First-principles data

According to vdW-DF3-opt2, orthorhombic InSnTeI (Pmn21) has an energy of formation of -0.38 eV/atom.
According to r2SCAN+rVV10, rhombohedral zinc orthotellurate (Zn3TeO6) (R3) has a density-of-states mass of the electrons of 0.26 mₑ, an electron mass in the lightest direction of 0.27 mₑ, an electron mass in the heaviest direction of 0.27 mₑ, an electrons' distance to the next band at their edge of 4.42 eV, a density-of-states mass of the holes of 6.24 mₑ and a hole mass in the lightest direction of 2.75 mₑ.
According to r2SCAN meta-GGA, orthorhombic HfCrSi (Pnma) has a net moment of 0.00 μB/atom.
According to HSE06 hybrid DFT, orthorhombic Rb4CdSbCl3 (Pmn21) has a theoretical least direct gap of 1.03 eV, a theoretical band gap with spin-orbit coupling of 1.00 eV, a density of 3.28 g/cm³ and an energy above competing phases of 29 meV/atom.
At the r2SCAN meta-GGA level, cubic hafnium oxysulfide (HfOS) (P213) shows an electronic permittivity by r2SCAN of 6.56.
At the HSE06 hybrid DFT level, NaGa5Ti2O12 (Pbam) shows a theoretical band gap of 4.56 eV.
According to r2SCAN+rVV10, for the best-conducting or the mean polarisation, trigonal Li5Cu2Ge2 (P-3m1) has an energy of the lowest plasmon for the best-conducting or the mean polarisation of 14.21 eV.
According to r2SCAN meta-GGA, monoclinic SrCa2(O2)3 (C2) has an electronic permittivity of 3.11, a lowest optical vibration of 89 cm⁻¹, a highest vibration at Γ, with the longitudinal shift of 897 cm⁻¹ and a polar coupling factor 1/ε∞ − 1/ε0 of 0.201.